Simulation summary

InGa3Al2Sb6 (Cm)
functional: HSE06
lowest optical phonon at the zone centre (negative if imaginary): 38.39 cm⁻¹